First-principles data

[HSE06 on r2SCAN geometries] a-In-Ga-O (cation ratio In:Ga = 2:1), 108 O atoms, quenched structure 4, no defects (remark: such values missed their lab check; a learned potential made the glass): mean size of the quadrupole coupling C_Q of ¹⁷O (over all) = 3.53 MHz, mean size of the quadrupole coupling C_Q of ¹⁷O (over the 43 bonded to 3 metals) = 4.80 MHz, mean size of the quadrupole coupling C_Q of ¹⁷O (over the 65 bonded to 4 metals) = 2.69 MHz